Formula  Space group  Theory  Result
Sc2ZrRu2  Cmmm  r2SCAN  absorptive part of the interband relative permittivity at 0.5 eV 26; absorptive part of the interband relative permittivity at 0.75 eV 15; absorptive part of the interband relative permittivity at 1 eV 17; absorptive part of the interband relative permittivity at 1.25 eV 22; absorptive part of the interband relative permittivity at 1.5 eV 21; absorptive part of the interband relative permittivity at 2 eV 22
Sr2Ni3CuGe2  P3m1  r2SCAN  absorptive part of the interband relative permittivity at 3 eV 6.8; absorptive part of the interband relative permittivity at 5 eV 4.6
LaGaSb2  P6/mmm  r2SCAN+rVV10  absorptive part of the interband relative permittivity at 3 eV 16; absorptive part of the interband relative permittivity at 5 eV 8.2
ZrFeCoSi2  I-4m2  r2SCAN  absorptive part of the interband relative permittivity at 0.5 eV 49; absorptive part of the interband relative permittivity at 0.75 eV 32; absorptive part of the interband relative permittivity at 1 eV 26; absorptive part of the interband relative permittivity at 1.25 eV 22; absorptive part of the interband relative permittivity at 1.5 eV 16; absorptive part of the interband relative permittivity at 2 eV 14
Ca2CoCuN  P4/mmm  r2SCAN  absorptive part of the interband relative permittivity at 3 eV 9.7; absorptive part of the interband relative permittivity at 5 eV 3.7
Ca8Pd2Al  C2/m  r2SCAN  absorptive part of the interband relative permittivity at 3 eV 3.9; absorptive part of the interband relative permittivity at 5 eV 3.8
MnNi2Rh  I-4m2  r2SCAN  absorptive part of the interband relative permittivity at 0.5 eV 158; absorptive part of the interband relative permittivity at 0.75 eV 74; absorptive part of the interband relative permittivity at 1 eV 45; absorptive part of the interband relative permittivity at 1.25 eV 38; absorptive part of the interband relative permittivity at 1.5 eV 32; absorptive part of the interband relative permittivity at 2 eV 33
TiPdPtGa  F-43m  r2SCAN  absorptive part of the interband relative permittivity at 3 eV 11; absorptive part of the interband relative permittivity at 5 eV 10
Tm2Zn17  R-3m  r2SCAN  absorptive part of the interband relative permittivity at 0.5 eV 98; absorptive part of the interband relative permittivity at 0.75 eV 71; absorptive part of the interband relative permittivity at 1 eV 43; absorptive part of the interband relative permittivity at 1.25 eV 30; absorptive part of the interband relative permittivity at 1.5 eV 29; absorptive part of the interband relative permittivity at 2 eV 27
SrLa3Se4  Cmmm  r2SCAN+rVV10  absorptive part of the interband relative permittivity at 0.5 eV 27; absorptive part of the interband relative permittivity at 0.75 eV 5.4; absorptive part of the interband relative permittivity at 1 eV 2.3; absorptive part of the interband relative permittivity at 1.25 eV 1.6; absorptive part of the interband relative permittivity at 1.5 eV 1.6; absorptive part of the interband relative permittivity at 2 eV 3.1
LaBiSe  I4/mmm  r2SCAN+rVV10  absorptive part of the interband relative permittivity at 3 eV 10; absorptive part of the interband relative permittivity at 5 eV 8.8
MoPt2Zn  P4/mmm  r2SCAN  absorptive part of the interband relative permittivity at 3 eV 19; absorptive part of the interband relative permittivity at 5 eV 9.9
Nb2InB  R-3m  r2SCAN  absorptive part of the interband relative permittivity at 3 eV 22; absorptive part of the interband relative permittivity at 5 eV 11
MgNbFe4  F-43m  r2SCAN  absorptive part of the interband relative permittivity at 3 eV 19; absorptive part of the interband relative permittivity at 5 eV 8.9
ScNbMn4  R3m  r2SCAN  absorptive part of the interband relative permittivity at 3 eV 16; absorptive part of the interband relative permittivity at 5 eV 9.0
Li4Sm3Ge4  Immm  r2SCAN  absorptive part of the interband relative permittivity at 0.5 eV 28; absorptive part of the interband relative permittivity at 0.75 eV 18; absorptive part of the interband relative permittivity at 1 eV 15; absorptive part of the interband relative permittivity at 1.25 eV 14; absorptive part of the interband relative permittivity at 1.5 eV 14; absorptive part of the interband relative permittivity at 2 eV 17
Rh2HfSi  Cmcm  r2SCAN  absorptive part of the interband relative permittivity at 3 eV 16; absorptive part of the interband relative permittivity at 5 eV 9.4
BaLaPd2  P21/m  r2SCAN  absorptive part of the interband relative permittivity at 3 eV 12; absorptive part of the interband relative permittivity at 5 eV 5.6
CuSnSb2  I-42d  r2SCAN+rVV10  absorptive part of the interband relative permittivity at 0.5 eV 12; absorptive part of the interband relative permittivity at 0.75 eV 11; absorptive part of the interband relative permittivity at 1 eV 21; absorptive part of the interband relative permittivity at 1.25 eV 9.8; absorptive part of the interband relative permittivity at 1.5 eV 9.3; absorptive part of the interband relative permittivity at 2 eV 7.7
BaAu4In2Ga  R-3m  r2SCAN  absorptive part of the interband relative permittivity at 3 eV 10; absorptive part of the interband relative permittivity at 5 eV 3.5
Zr6Pd7Al16  Fm-3m  r2SCAN  absorptive part of the interband relative permittivity at 3 eV 15; absorptive part of the interband relative permittivity at 5 eV 11
Sc3Ni2Ga  P4/mmm  r2SCAN  absorptive part of the interband relative permittivity at 0.5 eV 44; absorptive part of the interband relative permittivity at 0.75 eV 33; absorptive part of the interband relative permittivity at 1 eV 18; absorptive part of the interband relative permittivity at 1.25 eV 15; absorptive part of the interband relative permittivity at 1.5 eV 11; absorptive part of the interband relative permittivity at 2 eV 13
CoNiZn2  P4/mmm  r2SCAN  absorptive part of the interband relative permittivity at 0.5 eV 32; absorptive part of the interband relative permittivity at 0.75 eV 28; absorptive part of the interband relative permittivity at 1 eV 25; absorptive part of the interband relative permittivity at 1.25 eV 21; absorptive part of the interband relative permittivity at 1.5 eV 19; absorptive part of the interband relative permittivity at 2 eV 18
Sr2CaPd9  R-3m  r2SCAN  absorptive part of the interband relative permittivity at 0.5 eV 48; absorptive part of the interband relative permittivity at 0.75 eV 36; absorptive part of the interband relative permittivity at 1 eV 45; absorptive part of the interband relative permittivity at 1.25 eV 35; absorptive part of the interband relative permittivity at 1.5 eV 25; absorptive part of the interband relative permittivity at 2 eV 19